DFT results

| compound | symmetry | theory | result |
|---|---|---|---|
| neptunium oxide (NpO₂) | Fm3̄m, no. 225 | r²SCAN | effective density of valence states at 300 K 5.1e+20 per cm³; distance to the next valence band of its spin 0.00 eV; distance to the valence top of the other spin 2.21 eV |
| intermetallic LaCuGaAl₂ | Imm2, no. 44 | r²SCAN | electrons per atom (filled shells, Ga 4s) 1.1; band centre from the Fermi level (filled shells, Ga 4s) -6.51 eV; electrons per atom (filled shells, Ga 4p) 2.3; band centre from the Fermi level (filled shells, Ga 4p) -3.03 eV; electrons per atom (filled shells, Al 3p) 2.2; band centre from the Fermi level (filled shells, Al 3p) -3.02 eV |